Simulation summary

Q: What does r²SCAN+rVV10 give for InLaBa2Te5 in Cmc2_1?
A: The average partial charge on barium by Bader partitioning is 1.42 e, the average partial charge on lanthanum by Bader partitioning is 1.73 e, the average partial charge on indium by Bader partitioning is 0.77 e and the average partial charge on tellurium by Bader partitioning is -1.07 e.

Task: estimate the r²SCAN+U result for Ti2CoSr3O9 in P-3m1.
Answer: average partial charge on strontium by Bader partitioning 1.63 e, average partial charge on cobalt by Bader partitioning 1.73 e, average partial charge on titanium by Bader partitioning 2.35 e and average partial charge on oxygen by Bader partitioning -1.26 e

Q: What does r²SCAN+rVV10 give for TiCe3K3S8 in R-3m?
A: The average partial charge on potassium by Bader partitioning is 0.81 e, the average partial charge on cerium by Bader partitioning is 1.88 e, the average partial charge on titanium by Bader partitioning is 1.91 e and the average partial charge on sulfur by Bader partitioning is -1.25 e.

Q: What does r²SCAN give for Pt6CoV in P4/mmm?
A: The average partial charge on vanadium by Bader partitioning is 1.44 e, the average partial charge on cobalt by Bader partitioning is 0.74 e and the average partial charge on platinum by Bader partitioning is -0.36 e.

Q: What does r²SCAN give for Ga6PtRuBa2 in R-3m?
A: The average partial charge on barium by Bader partitioning is 1.21 e, the average partial charge on ruthenium by Bader partitioning is -0.95 e, the average partial charge on platinum by Bader partitioning is -1.42 e and the average partial charge on gallium by Bader partitioning is -0.01 e.

Q: What does r²SCAN+rVV10 give for AuY4PTe2 in P2/m?
A: The average partial charge on yttrium by Bader partitioning is 1.75 e, the average partial charge on gold by Bader partitioning is -2.09 e, the average partial charge on phosphorus by Bader partitioning is -2.04 e and the average partial charge on tellurium by Bader partitioning is -1.43 e.

Q: What does r²SCAN+rVV10 give for Bi2KCl8 in Cmmm?
A: The average partial charge on potassium by Bader partitioning is 0.91 e, the average partial charge on bismuth by Bader partitioning is 1.80 e and the average partial charge on chlorine by Bader partitioning is -0.56 e.

Q: What does r²SCAN give for SrSnP2O8 in C2/c?
A: The average partial charge on strontium by Bader partitioning is 1.73 e, the average partial charge on tin by Bader partitioning is 2.74 e, the average partial charge on phosphorus by Bader partitioning is 3.89 e and the average partial charge on oxygen by Bader partitioning is -1.53 e.